Calculated properties

Compound	Symmetry	Case	Theory	Result
Hf3VCN2	I4mm	-	HSEsol	DOS near EF (about ±0.2 eV) 0.338 states/eV per atom
CaSc2Cu3	P4/mmm	-	optB88-vdW	DOS near EF (about ±0.2 eV) 0.801 states/eV per atom
Ba2CdSbO6	Fm-3m	-	HSE06	DOS near EF (about ±0.2 eV) 0.647 states/eV per atom
NbSiAs	P4/nmm	(110) biaxial strain, ε = -3%	r²SCAN	DOS near EF (about ±0.2 eV) 0.176 states/eV per atom; direction-averaged Drude plasma frequency 2.439 eV; energy difference ΔE with respect to the unstrained lattice 39.44 meV per atom; half-trace of the in-plane stress tensor (compression negative) -13.87 GPa